Formula, System, Method, Remark, Log10 of the uptake rate on W(110) over that on SiO2 (150 °C)
bare W(110) surface relative to amorphous SiO2 with 4.1 OH nm⁻², "initial uptake of HfCl4 after the inhibitor trimethoxy(propyl)silane (100 Pa; a layer with a one-molecule gap in each cell wherever it stays), precursor at 10 Pa", transition-state theory on r2SCAN+rVV10 (no better than guessing on published processes), "this method missed its lab check on sticking probabilities; first steps on ideal surfaces, not a film's selectivity; one patch of a glass that a learned potential made; the slab has a lower form; this approach missed its lab check on selectivity", 0.0